DFT results

With r²SCAN, we obtain for Ca9Sn3N2 (P-3m1) a total ms (with SOC) of 1.03 μB per formula unit.
Calculations on ScZr2Sb2 (P4/mbm, No. 127) with r²SCAN yield a N(EF) including spin-orbit coupling of 0.52 per eV per atom.
Calculations on Sr3Ga2Si2 (Immm) with r²SCAN yield a daylight transmittance of a 10 nm film of 29 %, a spectral extent of optical hyperbolicity of 0.48 eV and a mean imaginary part of the interband dielectric function from 800 to 2500 nm of 7.8.
Calculations on SrZrBi (P4/nmm, No. 129) with r2SCAN+rVV10 yield a 4d-projected electron count per Zr site in the occupied bands of 3.2, a centre of gravity of the occupied Zr 4d states with respect to the Fermi energy of -1.22 eV, a 6s-projected electron count per Bi site in the occupied bands of 1.7, a centre of gravity of the occupied Bi 6s states with respect to the Fermi energy of -11.27 eV, a 6p-projected electron count per Bi site in the occupied bands of 4.3 and a centre of gravity of the occupied Bi 6p states with respect to the Fermi energy of -2.87 eV.
Calculations on SrGeSeO6 (P-31c, No. 163) with r2SCAN + SOC yield a r2SCAN+SOC band gap of 3.62 eV.
With r2SCAN shifted to the HSE06 gap, we obtain for Mg3BN3 (P6_3/mmc, No. 194) a calculated absorption threshold measured from the band-gap energy of 0.12 eV, a photon energy at which the direct absorption coefficient reaches 10 μm⁻¹ of 5.12 eV, a 589 nm absorption coefficient due to k-conserving transitions of 0.00 per μm and an ideal PCE at 0.5 μm absorber thickness (direct transitions only) of 7.9 %.
Calculations on Ba2LaInTe4 (P2/m) with r2SCAN+rVV10 yield an elastic modulus c11 of 56.9 GPa, an elastic modulus c12 of 15.8 GPa, an elastic modulus c13 of 27.7 GPa, an elastic modulus c22 of 57.3 GPa, an elastic modulus c23 of 26.2 GPa and an elastic modulus c33 of 52.2 GPa.
Calculations on LiPb2SbSe4 (Imma, No. 74) with r2SCAN+rVV10 yield a ⟨q_Bader⟩(Li) of 0.90 e, a ⟨q_Bader⟩(Pb) of 0.92 e, a ⟨q_Bader⟩(Sb) of 1.02 e and a ⟨q_Bader⟩(Se) of -0.94 e.
Calculations on NaAgPuS3 (P21/m) with HSE yield a calculated bandgap of 1.14 eV.
Calculations on CuAuZn2 (Pmmn, No. 59) with r²SCAN yield an ωp of 8.56 eV, a root-mean-square Fermi velocity of 12.6 ×10⁵ m/s, a resistivity–mean free path product (ρλ) of 8.70 ×10⁻¹⁶ Ω m², a lowest plasma frequency ωp of 8.14 eV, a ħω_p (max) of 9.09 eV and a ρ0λ along the best axis of 7.83 ×10⁻¹⁶ Ω m².
With r²SCAN, we obtain for CaAg2Al3 (P6/mmm) a ⟨q_Bader⟩(Ca) of 1.40 e, a ⟨q_Bader⟩(Ag) of -1.39 e and a ⟨q_Bader⟩(Al) of 0.46 e.
With r²SCAN, we obtain for Am3Si4 (Immm, No. 71) a ⟨q_Bader⟩(Am) of 1.05 e and a ⟨q_Bader⟩(Si) of -0.78 e.
Calculations on Y2ScCrS6 (P21/c) with r²SCAN yield a K/G of 1.95, a P-wave velocity VP of 6.14 km s⁻¹, a shear sound velocity of 3.38 km s⁻¹, a Debye velocity of 3.77 km s⁻¹, a Debye temp. of 413 K and an amorphous limit of the lattice thermal conductivity of 0.97 W/mK.
Calculations on PdPt2 (I4/mmm) with r²SCAN yield a V/N of 15.2 Å³/atom.
Calculations on Rb2PtI4Br2 (I4/mmm) with r2SCAN+rVV10 shifted to the HSE06 gap yield a calculated absorption threshold measured from the band-gap energy of 0.81 eV, a photon energy at which the direct absorption coefficient reaches 10 μm⁻¹ of 2.27 eV, a 589 nm absorption coefficient due to k-conserving transitions of 4.6 per μm and an ideal PCE at 0.5 μm absorber thickness (direct transitions only) of 12.3 %.
With r2SCAN+rVV10, we obtain for Cs2TlCu2Cl7 (I4/mmm) a calculated bandgap of 0.00 eV.